DFT results

Compound	Symmetry	Theory	Cell volume per atom [Å³ per atom]
tetragonal Sn₅Te₄	P4/nmm, #129	r2SCAN+rVV10	31.3